Simulation summary

| compound | functional | remark | distance to the nearest Pd atom (at the step's foot) [Å] | Bader charge (at the step's foot) [e] | magnitude of its Hirshfeld spin moment (at the step's foot) [μB] |
|---|---|---|---|---|---|
| single Ti atom adsorbed at an A-type, square-microfaceted step of Pd(111) | DFT (PBEsol) | the adatom is metastable, as it's lower once it enters or rearranges the surface | 2.35 | 1.35 | 0.00 |